Compound; Symmetry; Case; Theory; Local magnetic moment on Bi [μB]; Relaxation volume [Å^3]; Closest Bi-Zr contact [Å]
Zr; P63/mmc; bismuth at a substitutional site (Bi_Zr); r²SCAN; 0; -0.9; 3.19